Br1 O6 Ta1 Ti2 [Cmcm, No. 63]
functional: r²SCAN+rVV10
remark: or more
electron mass in the heaviest direction: 50 mₑ
hole mass in the heaviest direction: 50 mₑ